Computed values

Crystal & Space group & System & Functional & Remark & Result & expt. \\
\hline
wurtzite magnesium telluride & - & +1.5% biaxial strain in the (10-10) plane & PBE & - & hole eff. mass (directional harmonic avg.) 0.508 m_e; E$_{strained}$ − E$_{unstrained}$ 2.462 meV atom⁻¹; mean in-plane stress (negative in compression) 0.774 GPa & - \\
ordered InGa$_{0.5}$Al$_{0.5}$O$_3$ & Cm, #8 & - & MACE-MPA-0 (machine-learned potential) & - & mean atomic volume 12.5 Å^3/atom & - \\
Sb$_{2}$SeTe$_{2}$ & R3m & -0.8% biaxial strain in the (0001) plane & PBE+D4 & - & E$_{strained}$ − E$_{unstrained}$ 0.938 meV atom⁻¹; mean in-plane stress (negative in compression) -0.640 GPa & - \\
Bi$_{2}$S$_{3}$ (bismuth sulphide) & R-3m & +0.75% biaxial strain in the (0001) plane & rev-vdW-DF2 & - & E$_{strained}$ − E$_{unstrained}$ 0.806 meV atom⁻¹; mean in-plane stress (negative in compression) 0.697 GPa & - \\
SnGeSe$_{2}$ & - & two-dimensional (2D) nanosheet, +4% biaxial strain in its plane & HSE06 & doubtful & valence band maximum below the vacuum level 5.33 eV & - \\
Mg6N2PSb & P4/mmm & -3.6% uniaxial strain along [110] & PBE & - & computed minimum vertical band gap 1.030 eV & - \\
Hf$_{3}$GeO$_{8}$ & Cm & - & MACE-MPA-0+D3(BJ) (machine-learned potential) & - & mean atomic volume 13.7 Å^3/atom & - \\
Mo$_{2}$SSe$_{3}$ & P-3m1 & - & PBE & doubtful: it includes the strain energy of another functional's geometry & formation energy -0.70 eV atom⁻¹ & - \\
AlCuTi$_{2}$ & P4/mmm & -0.5% biaxial strain in the (001) plane & r2SCAN & - & mean atomic volume 15.0 Å^3/atom & - \\
K2AuGaCl6 & Fm-3m & - & PBEsol & - & computed bandgap 0.00 eV & - \\
Ni2Cu3Al2 & R3m & -2% biaxial strain in the (0001) plane & EAM (force field) & doubtful: it relaxed to a cell whose proportions differ from the given one's by over 8% & E$_{strained}$ − E$_{unstrained}$ 5.038 meV atom⁻¹; mean in-plane stress (negative in compression) -3.330 GPa & - \\
ZrHf$_{4}$Se$_{10}$ & - & two-dimensional (2D) nanosheet & HSEsol & - & EA 4.90 eV & - \\
W$_{3}$Nb$_{2}$Ta & C2/m & - & PET-OMat-S (machine-learned potential) & - & formation energy -0.05 eV atom⁻¹ & - \\
AgMgBO3 & C2/c & on the lattice of NaMgBO3 & r2SCAN+rVV10 & - & hole eff. mass (directional harmonic avg.) 1.312 m_e & - \\
SnLiMg & F-43m & +1% uniaxial strain along [111] & PBEsol & - & mean density of states in a window of roughly ±0.2 eV centred on E$_{F}$ 0.429 states/eV per atom; mean carrier speed at the Fermi energy 8.319 10⁵ m/s; E$_{strained}$ − E$_{unstrained}$ 0.177 meV atom⁻¹ & - \\
hexagonal cadmium monosulfide & - & -0.8% biaxial strain in the (0001) plane & Stillinger-Weber (force field) & - & lowest q = 0 optical phonon frequency ν$_{opt}$ (minus sign if imaginary) 96.80 cm^-1 & - \\
OsTeSe & Pmn2$_{1}$ & on the lattice of FeTeSe & PBEsol & - & bulk elastic modulus 255 GPa & - \\
Pd3AlPb2Cl2 & Imm2 & - & optB88-vdW & - & computed bandgap 0.00 eV & - \\
Co$_{2}$Rh & P-6m2 & +2% uniaxial strain along [0001] & PBE & - & net magnetic moment μ 1.38 μ_B/atom & - \\
LaYO$_{3}$ (lanthanum yttriate) & P3m1 & - & MACE-MPA-0 (machine-learned potential) & - & elastic stiffness c11 186.0 GPa; elastic stiffness c12 132.7 GPa; elastic stiffness c13 80.81 GPa; elastic stiffness c33 138.8 GPa; elastic stiffness c44 62.37 GPa & - \\
Fe5Pt3Ni2 & P4/mmm & at 5 GPa & TPSS & - & net magnetic moment μ 1.66 μ_B/atom & - \\
Zn$_{4}$MgO$_{5}$ & C2/m & -1.5% biaxial strain in the (001) plane & PBEsol & without LO-TO splitting & top zone-centre optical mode 512 cm^-1 & - \\
ZnGa$_{2}$Se$_{4}$ (zinc selenogallate) & C2 & - & HSEsol & - & computed bandgap 2.38 eV & ZnGa2Se4 (phase not stated): band gap 2.2 eV (298 K, approximate; structure uncertain) \\
AlGaB$_{2}$N$_{4}$ & P1 & P1 order with 58% unlike pairs & PBEsol & - & density ρ 4.069 g/cm³; average nearest-neighbor distance 1.585 angstrom; length of lattice vector a 5.468 angstrom; cell parameter along the b axis 5.575 angstrom; unit-cell edge length c 5.851 angstrom & - \\
Ge$_{2}$In$_{2}$O$_{5}$ & P-3m1 & - & r2SCAN+rVV10 & - & hole eff. mass (directional harmonic avg.) 1.190 m_e & - \\
ZnCdMg$_{2}$O$_{4}$ & P3m1 & at 6 GPa & HSE06+D4 & - & computed bandgap 2.55 eV & - \\
willemite-II Si3N4 & I-43d & -0.5% biaxial strain in the (001) plane & PBEsol & - & E$_{strained}$ − E$_{unstrained}$ 0.544 meV atom⁻¹; mean in-plane stress (negative in compression) -1.762 GPa & - \\
AgPb3 & Pm-3m & - & MACE-MPA-0 (machine-learned potential) & - & bulk elastic modulus 41 GPa & - \\
Ni$_{3}$CoGe$_{2}$Si$_{2}$ & Pm & - & PBEsol & - & mean atomic volume 12.3 Å^3/atom & - \\
ZrBaSi$_{2}$O$_{7}$ & Imma & - & PBEsol & - & density ρ 5.578 g/cm³; average nearest-neighbor distance 1.904 angstrom; length of lattice vector a 6.578 angstrom; cell parameter along the b axis 7.068 angstrom; unit-cell edge length c 10.16 angstrom; ⟨d$_{NN}$⟩ (Si site, 6-fold coordination) 1.860 angstrom & - \\
GaVC2 & P3m1 & +4.5% uniaxial strain along [0001], other dimensions held & SevenNet-l3i5 (machine-learned potential) & - & E$_{strained}$ − E$_{unstrained}$ 8.600 meV atom⁻¹; uniaxial stress (tension positive) 4.724 GPa & - \\
Al$_{4}$TeSe$_{2}$S & P3m1 & - & PBE+D3 & - & hole eff. mass (directional harmonic avg.) 0.313 m_e & - \\